DFT results

an O vacancy near the interface of amorphous Y2O3 on amorphous SiO2, 0.2 Å into the amorphous SiO2 from interface 1, at a site bonded to 2 Si + 1 Y
functional: DFT-r2SCAN
remark: one site in one model; a metastable level in HSE06; not converged with the cell's size; the same calculation in HSE06 missed its lab check
E(+2/+1) − EV, with EV of amorphous Y₂O₃: 1.24 eV